Computed values

When the reaction AlH(CH3)2* → Al(CH3)2* + H* on Al/Sc-terminated Al3Sc(111) precovered with 8.6 Cl per nm² (1.16 nm² cell) is calculated with rev-vdW-DF2 (remark: this method puts whole depositions too far uphill; the layer rearranges into a higher form than its reference, and a lower one may exist), the reaction energy (each species adsorbed separately) is -0.32 eV. When the etch step (*Ge)GeF3 + F(g) → *Ge• + GeF4(g) (F• breaking the last Ge-Ge back bond; once the site has reacted with 2 HF) on Ge(110) with one H on each top Ge atom (surface area of 1.36 nm² per cell) is calculated with r²SCAN+rVV10 (remark: not checked against measurements), the reaction energy (from the separated reactants to the separated products) is -3.25 eV, the reaction energy (from the separated reactants to the adsorbed products, before desorption) is -3.57 eV and the desorption energy of the gaseous product is 0.31 eV.